DFT results

With r2SCAN, we obtain for tetragonal ZrCdIn2 (P4/mmm) a mean density of states in a window of roughly ±0.2 eV centred on EF of 0.295 states/eV per atom.

Calculations on tetragonal Mg4RhAg (P4/mmm) (at p = 3 GPa) with r2SCAN yield a mean density of states in a window of roughly ±0.2 eV centred on EF of 0.265 states/eV per atom.

Calculations on tetragonal Ru4PdSi5 (P4/mmm) with vdW-DF-C09 yield a mean density of states in a window of roughly ±0.2 eV centred on EF of 0.203 states/eV per atom.

Calculations on AuAgCu (I4mm) with r2SCAN+SOC yield a mean density of states in a window of roughly ±0.2 eV centred on EF of 0.280 states/eV per atom and a ⟨vF⟩ of 10.87 10⁵ m/s.

Calculations on LaRhAs (I41md) with r2SCAN+SOC yield a mean density of states in a window of roughly ±0.2 eV centred on EF of 0.529 states/eV per atom.

With PBEsol, we obtain for trigonal TaWSi2C4 (P3m1) a mean density of states in a window of roughly ±0.2 eV centred on EF of 0.306 states/eV per atom.

With HSE06, we obtain for In4N3Sb (P3m1) a mean density of states in a window of roughly ±0.2 eV centred on EF of 0.155 states/eV per atom.

Calculations on orthorhombic ZnLa2 (Cmcm) with HSEsol yield a mean density of states in a window of roughly ±0.2 eV centred on EF of 0.899 states/eV per atom.

With HSE06, we obtain for rhombohedral BaRhZn2 (R-3m) a mean density of states in a window of roughly ±0.2 eV centred on EF of 0.339 states/eV per atom, an isotropic shear modulus μ (Hill approximation) of 15.16 GPa, a polycrystalline Young's modulus (Hill) of 41.65 GPa, a second-order elastic constant C11 of 119.1 GPa, a second-order elastic constant C12 of 58.85 GPa and a second-order elastic constant C13 of 20.20 GPa.

Calculations on trigonal BaScCu2Si2 (P-3m1) with r2SCAN+SOC yield a mean density of states in a window of roughly ±0.2 eV centred on EF of 0.365 states/eV per atom.

Calculations on hexagonal niobium monoxide (NbO) (P-6m2) with r2SCAN yield a mean density of states in a window of roughly ±0.2 eV centred on EF of 0.479 states/eV per atom and a ⟨vF⟩ of 6.512 10⁵ m/s.

With LDA, we obtain for orthorhombic Y2Fe4Si3Ge (Amm2) a mean density of states in a window of roughly ±0.2 eV centred on EF of 0.879 states/eV per atom.

With PBEsol, we obtain for Y2Sc2Se3S (Pm) a mean density of states in a window of roughly ±0.2 eV centred on EF of 0.256 states/eV per atom.

With PBEsol, we obtain for tetragonal ZrGaCd2 (I4/mmm) a mean density of states in a window of roughly ±0.2 eV centred on EF of 0.760 states/eV per atom, a ⟨vF⟩ of 4.491 10⁵ m/s, an isotropic shear modulus μ (Hill approximation) of 25.13 GPa, a polycrystalline Young's modulus (Hill) of 68.98 GPa, a second-order elastic constant C11 of 119.4 GPa and a second-order elastic constant C12 of 111.1 GPa.

Calculations on V2WB6 (R-3m) with HSE06 yield a mean density of states in a window of roughly ±0.2 eV centred on EF of 0.297 states/eV per atom, an isotropic shear modulus μ (Hill approximation) of 237.5 GPa, a polycrystalline Young's modulus (Hill) of 574.0 GPa, a second-order elastic constant C11 of 705.9 GPa, a second-order elastic constant C12 of 156.1 GPa and a second-order elastic constant C13 of 169.4 GPa.

Calculations on cubic SrPdAg4 (F-43m) with r2SCAN+SOC yield a mean density of states in a window of roughly ±0.2 eV centred on EF of 0.228 states/eV per atom.

Calculations on TaNbSi2C4 (P3m1) (-4.5% biaxial strain in the (10-10) plane, other dimensions held) with HSE12s (remark: doubtful) yield a mean density of states in a window of roughly ±0.2 eV centred on EF of 0.257 states/eV per atom.

Calculations on cubic HfZn3 (Pm-3m) with rev-vdW-DF2 yield a mean density of states in a window of roughly ±0.2 eV centred on EF of 0.602 states/eV per atom and a ⟨vF⟩ of 4.913 10⁵ m/s.

With MS-PBEl, we obtain for tetragonal HfNbAs (P4/nmm) a mean density of states in a window of roughly ±0.2 eV centred on EF of 0.549 states/eV per atom.

With PBEsol, we obtain for RuCoNiAl3 (P4mm) (-1% biaxial strain in the (110) plane) a mean density of states in a window of roughly ±0.2 eV centred on EF of 0.397 states/eV per atom, an E_strain of 3.233 meV per atom and a mean in-plane normal stress in the tension-positive convention of -4.372 GPa.

Calculations on monoclinic Pd5PtAg2 (P2/m) with PBEsol yield a mean density of states in a window of roughly ±0.2 eV centred on EF of 1.434 states/eV per atom.

With LDA, we obtain for Sc2AgCu (Cmcm) a mean density of states in a window of roughly ±0.2 eV centred on EF of 0.726 states/eV per atom.

With PBEsol, we obtain for rhombohedral CdSiN2 (R-3m) (constrained to the CdCN2 lattice) a mean density of states in a window of roughly ±0.2 eV centred on EF of 0.172 states/eV per atom and a ⟨vF⟩ of 3.112 10⁵ m/s.

With optB86b-vdW, we obtain for rhombohedral In2Ga3P3Bi2 (R3m) a mean density of states in a window of roughly ±0.2 eV centred on EF of 0.132 states/eV per atom.

Calculations on trigonal Zr2TaSe4Te2 (P3m1) with BEEF-vdW yield a mean density of states in a window of roughly ±0.2 eV centred on EF of 0.417 states/eV per atom.

Calculations on rhombohedral Ta2GaC (R3m) with r2SCAN yield a mean density of states in a window of roughly ±0.2 eV centred on EF of 0.327 states/eV per atom, a ⟨vF⟩ of 5.785 10⁵ m/s, a Drude plasma energy ħω_p averaged over directions of 5.122 eV, an ab-plane unscreened plasma frequency of 6.005 eV, an unscreened plasma frequency along c of 2.563 eV and a direction-averaged ρλ of 13.09 10⁻¹⁶ Ω m².

Calculations on orthorhombic TiMoPtAl5 (Pmm2) with r2SCAN+rVV10 yield a mean density of states in a window of roughly ±0.2 eV centred on EF of 0.518 states/eV per atom.

With r2SCAN, we obtain for tetragonal PtAgCu6 (P4/mmm) a mean density of states in a window of roughly ±0.2 eV centred on EF of 0.251 states/eV per atom.

Calculations on cubic Ta3W5 (Im-3m) with WC yield a mean density of states in a window of roughly ±0.2 eV centred on EF of 0.488 states/eV per atom.

Calculations on tetragonal MnFe2Co3 (P4/mmm) with HSE03 yield a mean density of states in a window of roughly ±0.2 eV centred on EF of 0.286 states/eV per atom, a spin polarization near the Fermi level of -27.28 % and a maximum local spin moment of 3.672 μ_B.

Calculations on cubic Mg6ZnGa (Pm-3) with MS-PBEl yield a mean density of states in a window of roughly ±0.2 eV centred on EF of 0.315 states/eV per atom.

Calculations on tetragonal CaMgZn (I4mm) with r2SCAN yield a mean density of states in a window of roughly ±0.2 eV centred on EF of 0.452 states/eV per atom, a ⟨vF⟩ of 6.987 10⁵ m/s, a Drude plasma energy ħω_p averaged over directions of 5.733 eV, an ab-plane unscreened plasma frequency of 5.735 eV, an unscreened plasma frequency along c of 5.729 eV and a direction-averaged ρλ of 13.13 10⁻¹⁶ Ω m².